First-principles data

| crystal | symmetry | system | theory | remark | result |
|---|---|---|---|---|---|
| hydroxyl-covered monoclinic HfO₂(001) with a bridging OH density of 7.6 × 10¹⁴ cm⁻² | - | surface Hf atom (bonded to 6 O, and to Cl of the adsorbate; 1.1 Å below the adsorbate-free surface's top heavy atom; Hf-O 2.04 to 2.22 Å, Hf-adsorbate Cl 2.73 Å) beside intact adsorbed SiCl4, areal coverage of 0.95 per square nanometer | r2SCAN on r2SCAN+rVV10 geometries | - | atoms-in-molecules (AIM) charge on Hf in the ground state 2.65 e; Hf Bader charge (core-hole state, incl. hole charge) 2.78 e |
| HfZrO₄ | Pc | Zn replacing Hf (ZnHf), total magnetic moment 1 μB for q = -1 and 0 μB for q = -2 | r²SCAN | one charge is never the lowest (negative U) | generalized coordinate change ΔQ, charge states -1/-2 2.30 amu^½ Å; largest atom displacement on changing charge state, -1/-2 0.15 angstrom |
| β-Si3N4 | P63/m | C on Si's site next to Ge on Si's site, charge -1, spin 1/2, about C1 symmetry, nucleus: Si with 4 N at 1.73 to 1.75 Å, 2.71 Å from the atom with the most spin | HSE | the isotropic part lacks core polarization | ²⁹Si A-tensor principal component of least magnitude -18.9 MHz; middle principal silicon-29 HFC value by magnitude -19.8 MHz; largest-magnitude principal value of the ²⁹Si hyperfine tensor -26.0 MHz |
| Co in place of one N atom 4.3 Å below the TiN(100) surface | - | - | rev-vdW-DF2 | this method missed its lab check on pure metals; a lower state may have been missed; a lower magnetic state may have been missed | substitution energy (Co taken from ferromagnetic solid Co, N returned to gaseous NH3 minus 3/2 H2) 4.92 eV |
| aqueous cleavage of the Si-Sb bond of SiF3-SbH2 (a cluster model of antimony-doped silicon) by HF | - | extra explicit waters: 3, etchant: 1 M, mechanism: associative | DLPNO-CCSD(T)/CBS//B3LYP-D4 plus ωB97M-V/SMD solvation | this method missed its lab check | free energy of the pre-reaction complex with respect to the isolated reactants at 25 °C 36.5 kJ/mol; free energy of TS1 (Si–F formation with H transfer) relative to the isolated reactants at 25 °C 44.0 kJ/mol; relative Gibbs energy of intermediate 1 (adduct, 25 °C, separated reactants = 0) 17.1 kJ/mol; free energy of the second transition state (formation of the Si–O bond) relative to the isolated reactants at 25 °C 59.9 kJ/mol; ΔG of the second intermediate vs. separated reactants (adduct, 25 °C) 52.5 kJ/mol; G(TS3) − G(separated reactants) at 25 °C for Si–Sb bond breaking with 2 H transfers 76.5 kJ/mol |
| amorphous indium gallium zinc oxide with an atomic ratio of In:Ga:Zn = 4:1:1 | - | O atom (bonded to 2 In and 2 Ga; 3.68 Å from the defect) at an O vacancy with one H 2.9 Å away (charge -1; as H on metal; the missing O was bonded to 3 In and 1 Zn; the metals nearest to the vacant site are In at 1.9 Å, In at 2.1 Å, Zn at 2.2 Å, In at 2.2 Å and In at 3.6 Å) | r²SCAN | not checked against measurements; a learned potential made the glass; it may ionize in a larger cell; metals trap two of the electrons, and in HSE06 such forms are almost never as stable as charge +1; without the cell's charged background, about 0.2 eV higher per unit of positive charge; with the core hole its sign may differ | initial-state ΔBE(O 1s) vs. the O mean in the defect-free film -0.05 eV; initial-state contribution to the O 1s binding energy shift, referenced to the same atom with no defect present 0.00 eV |
| amorphous Ta54Al36N10 | - | melt-quenched, atoms at rest | LDA + Kubo-Greenwood on PBEsol geometries | the same calculation in r2SCAN missed its lab check on glasses; a learned potential made the glass | ρ_0 190 micro-ohm cm |
| α-Al₂O₃ | - | Y–vacancy defect pair (YAl–VO), total magnetic moment 1 μB for q = +3 and 0 μB for q = +2 | HSE | such barriers missed their lab check, and real ones can be far lower | classical thermal barrier for hole capture from the 1D configuration-coordinate model, starting charge state +2 0.24 eV |
| H interstitial in an amorphous In-Mg mixed oxide (In:Mg = 5:1 by moles of metal) | - | average over sites | DD-PBE0 | a learned potential made the glass; not checked against measurements; some of its traps are shallow in r2SCAN, and may ionise in a larger cell | hydride-to-hydroxyl conversion energy at charge -1 with two electrons trapped beside the OH -0.41 eV |
| hydrolysis of the Si–Ge bond in the SiGe cluster model SiF₃-Ge(SiH₃)₃ by H2O in aqueous solution | - | associative route in pure H₂O, 3 explicit waters in addition to the reactants | ωB97M-V/SMD//B3LYP-D4 | this method missed its lab check; ωB97M-V's barriers for Ge and SiGe are far above those from measured etch rates | gas-phase electronic component of the free-energy barrier at 25 °C 108.3 kJ/mol; implicit-solvent correction to the activation free energy at 25 °C -106.0 kJ/mol; zero-point correction to the Gibbs free energy barrier at 25 °C 4.6 kJ/mol; ΔH_therm contribution to ΔG‡(25 °C) -2.3 kJ/mol; −TΔS‡ at 25 °C 49.9 kJ/mol |
| a Si dangling bond (backed by one Ge, one O and one Si) near the interface of HfO2/SiO2 on Si0.5Ge0.5(001) strained to Si | - | 0.4 Å into the Si0.5Ge0.5 from interface 4, the lower (001) face of Si0.5Ge0.5 against SiO2, total charge 0, reaction: among the atoms of Si• + HF, a step that breaks Hf-F and forms Si-F | r2SCAN+rVV10 | one path at one site in one model; a more direct path may be much lower; the products have a lower arrangement; not checked against measurements | reverse reaction barrier 0.80 eV |
| wurtzite ZnO(0001) with a bridging hydroxyl coverage of 5.6 OH/nm² | - | reaction OH* + tBuOH → OtBu* + H2O (surface group's replacement), surface cell area 1.08 nm² | r2SCAN+rVV10 | not checked against measurements; no saddle was found; the barrier from the intact adsorbed state is unknown; the polar slab has an unscreened field; the product isn't quite the equation's | energy barrier measured from the start of the path 0.00 eV; effective energy barrier including the desorption step (largest climb from any state to any later state) 1.38 eV |
| Si nitride Si-N bond cleavage by HF₂⁻ (Si(OH)₃-NHSiH₃ cluster, aqueous phase) | - | 1 M etchant, 2 more waters treated explicitly, associative channel, distinct from the lowest-lying path found | ωB97M-V/C-PCM//B3LYP-D4 | this method missed its lab check; ωB97M-V's Si-N barriers are far below those from measured etch rates | ΔG‡ at 25 °C (maximum rise in G from the reactants or any prior minimum) 57.4 kJ/mol |
| pseudomorphic Si0.5Ge0.5 on Si(001) | - | Si atom (bonded to 3 Si at 2.34 to 2.35 Å and 1 Ge at 2.38 Å; 4.6 Å from the defect's centre; 7.7 Å into the Si0.5Ge0.5 from the other interface) at interstitial H (charge -1; 7.9 Å into the Si0.5Ge0.5 from the interface) in a stack | PBEsol ΔSCF on HSE06 geometries | atoms' shifts narrowly missed their lab check; one small model of the interface; the frozen core made Si's shifts 12% too large in test molecules | XPS binding-energy shift of Si 2p from the same atom's defect-free value -0.17 eV; initial-state part of the defect-induced Si 2p BE shift (same atom, with vs. without the defect) -0.16 eV; final-state (screening) contribution to the Si 2p binding energy shift relative to the same atom in the defect-free structure -0.01 eV |
| cleavage of adsorbed SiH₂Cl₂ to adsorbed SiH₂Cl plus adsorbed Cl on Ru/Si-terminated CsCl-type RuSi(110) precovered to 3.1 PF₃ per nm² | - | 0.97 nm² surface supercell | r2SCAN+rVV10//rev-vdW-DF2 | the same calculation in rev-vdW-DF2 missed its lab check on clean surfaces' barriers; it may split as it lands; the barrier may be too high, as the path starts above the reactants' lowest state | activation energy (E_a) relative to the adsorbed reactant state 0.79 eV |
| baddeleyite (ZrO₂) | - | Ru replacing Zr (RuZr), spin-1/2 center with charge -1 and roughly C1 symmetry | r2SCAN on HSE06 geometries | - | total net spin on oxygen atoms 0.14 electrons; total net spin on ruthenium atoms 0.85 electrons; total net spin on zirconium atoms 0.01 electrons |
| cubic BN | - | S–vacancy defect pair (SN–VB), charge -1, spin 1/2, about C3v symmetry, nucleus: B with 3 N at 1.54 to 1.57 Å and 1 S at 1.84 Å, 1.84 Å from the atom with the most spin, mean of 3 alike | HSE | in a test radical the isotropic part was over 25% off the all-electron value | a_iso(¹¹B) -3.13 MHz; ¹¹B anisotropic hyperfine constant b (A∥ = a + 2b) 1.37 MHz |
| protolytic ligand substitution of TaCl₅(g) with CH₃C(O)OH(g) that produces Ta(CH₃C(O)O)Cl₄(g) and releases HCl(g) | - | - | ωB97X-D3(BJ) | - | entropy of activation at 298 K and 1 bar (singlet pathway, from separated reactants) -153.7 J/(mol K); zero-point energy correction to the activation enthalpy from separated reactants (singlet pathway) -8.0 kJ/mol |
| 3R-MoS₂ | R3m | Zn replacing Mo (ZnMo) | DD-RSH-CAM | a charge may not be stable | (-2/-3) level's depth below the conduction band minimum 0.03 eV |
| bilayer of GaSe-type In2SSe (S-In-In-Se from the bottom) on InSe midway between AbbA BaaB and AbbA CbbC stacking | - | site order bottom to top, uppercase = anion, coherently strained layers | optB86b-vdW | not checked against measurements | Δφ (electrostatic potential in vacuum, above minus below) 179.0 mV |
| 4H-SiC | P6₃mc | Mg–Si defect pair (MgSi–SiC), kk configuration on the C and Si sublattices, M = 2 μ_B (q = +2) and 1 μ_B (q = +1), metastable structure at q = +1 | r²SCAN | one charge is never the lowest (negative U); it has rearranged away from the named sites; such barriers missed their lab check, and real ones can be far lower | electron capture barrier from Marcus theory (initial charge state +2) 0.29 eV; classical thermal barrier for hole capture from the 1D configuration-coordinate model, starting charge state +1 1.19 eV; ΔE_b for h⁺ capture (Marcus), initial charge state +1 1.28 eV |
| polar orthorhombic (Pca21) HfO2 with Ce on 12.5% of the cation sites | - | (111) film at 0% biaxial strain, one quasi-random Hf28Ce4O64 cell, uniform polarization reversal with the polar and spacer layers swapping roles | GGA-PBEsol | the same calculation in r2SCAN+rVV10 missed its lab check; another path to the same state is lower; real films switch at far lower fields | forward-switching intrinsic E_c, from the steepest gradient of the energy–polarization path 13.4 MV/cm; intrinsic coercive field for backward switching, from the steepest slope of the energy path 12.9 MV/cm |
| bond cleavage in CH₃CH₂I* yielding CH₃CHI* and H* on the (110) facet of Mo after preadsorption of 2.3 C5H4Et per nm² | - | 1.75 nm² surface supercell | r2SCAN+rVV10//rev-vdW-DF2 | the same calculation in rev-vdW-DF2 missed its lab check on clean surfaces' barriers; the clean surface's value is doubtful; a reactant or product has no intact minimum; the clean surface's cell may differ in width; further bonds break past the saddle | coverage-induced shift of the transition-state energy from its clean-surface value, both relative to the gas phase 1.38 eV |
| Al(CH3)2Cl adsorbed on Al-terminated RuAl(100) precovered with 13.0 F per nm² | - | 1.07 nm² cell | rev-vdW-DF2 | this method missed its lab check on clean surfaces; the surface itself rearranges; the layer rearranges into a higher form than its reference, and a lower one may exist; an adsorbed state may be short-lived; it binds differently on the clean surface | adsorption energy relative to that on the clean surface (positive = destabilized) 0.25 eV |